DFT results

1. rhombohedral CoLa₂NiO₆(11-20) slab [R-3], t_film = 10.9 Å: HSE12s (remark: doubtful: the run may have ended in a false, metastable or unconverged electronic or spin state) largest atomic spin magnetic moment 1.838 μ_B